DFT results

crystal	system	functional	breaking H–F bond length [angstrom]	Mayer bond index of the breaking H···F bond	incipient Ru–F bond distance [angstrom]	Ru–F Mayer bond order (forming bond)	incipient H–O bond distance [angstrom]	H–O Mayer bond order (forming bond)
the transition state of the gas-phase addition RuO4 + HF → RuO3(OH)F	singlet path	ωB97X-D3(BJ)	1.32	0.30	2.18	0.51	1.10	0.64